Computed values

orthorhombic ZnAu₈Sc₂ in No. 71
functional: r²SCAN
ωp: 4.83 eV
rms electron group velocity at EF: 6.70 ×10⁵ m/s
product of electrical resistivity ρ and carrier mean free path λ: 15.5 ×10⁻¹⁶ Ω m²
minimum plasma frequency: 3.95 eV
ωp,max: 5.25 eV
ρ0λ along the best axis: 13.1 ×10⁻¹⁶ Ω m²

MgTiN2 in Pnma
functional: r²SCAN
B/G: 2.02
vl: 8.91 km/s
transverse wave speed cT: 4.86 km/s
Debye-averaged speed of sound: 5.42 km/s
TD: 717 K
minimum phonon thermal conductivity: 2.0 W/m-K

triclinic MoNa₂F₈ in No. 1
functional: r²SCAN
distance between the nearest molybdenum and fluorine atoms: 1.88 Å
distance between the nearest sodium and fluorine atoms: 2.21 Å

SbSe2 in C2/m
functional: r2SCAN+rVV10
average volume per atom: 28.4 Å³ per atom

Sc5SeS4 in R-3m
functional: r²SCAN
CIELAB lightness L*: 82
CIE 1976 a* coordinate: -5
b* (CIELAB color): 44
chroma C*: 45

tetragonal BaLi₂Br₄ in No. 122
functional: r2SCAN+rVV10
E(VB) − E(VB−1): 0.03 eV

gamma-AlTi in No. 123
functional: r²SCAN
Bader partial charge averaged over Ti sites: 0.77 e
Bader partial charge averaged over Al sites: -0.77 e

NaTlNiCl6 in P-31c
functional: r2SCAN+U+rVV10
electron occupation of the 6s subshell per thallium atom: 1.0
centre of gravity of the occupied Tl 6s states with respect to the top of the valence band: -5.82 eV
electron occupation of the 6p subshell per thallium atom: 1.3
electron occupation of the 3d subshell per nickel atom: 8.3
centre of gravity of the occupied Ni 3d states with respect to the top of the valence band: -2.77 eV
electron occupation of the 3p subshell per chlorine atom: 5.5

tetragonal Au₂EuGe₂ in No. 139
functional: r²SCAN
highest spin moment in any atom-centred sphere: 6.83 μ_B

cubic Ni₄MnEr in No. 216
functional: r²SCAN
orbital-resolved DOS at EF for Er 5d (eV⁻¹ per Er atom): 0.39
orbital-resolved DOS at EF for Mn 3d (eV⁻¹ per Mn atom): 0.26
orbital-resolved DOS at EF for Ni 3d (eV⁻¹ per Ni atom): 0.87

Tb2Pd2In in P4/mbm
functional: r²SCAN
g(EF): 0.50 per eV per atom

monoclinic CuYb₂Ge₆ in No. 12
functional: r²SCAN
average volume per atom: 19.3 Å³ per atom